Mg2Cu3Ge (magnesium copper germanide) (P6_3/mmc, No. 194) / r2SCAN meta-GGA / width of the hyperbolic energy window: 0.00 eV / chroma C*: 5 / CIE L*: 84 / CIELAB red–green component: -4 / b* component in CIE L*a*b* color space: 1 / lowest plasma energy ħω_p over all polarisations: 4.47 eV
Hf2ZnN (hafnium zinc nitride) (Cmcm, No. 63) / r2SCAN meta-GGA / width of the hyperbolic energy window: 0.00 eV / chroma C*: 3 / CIE L*: 78 / CIELAB red–green component: -1 / b* component in CIE L*a*b* color space: 3 / lowest plasma energy ħω_p over all polarisations: 2.76 eV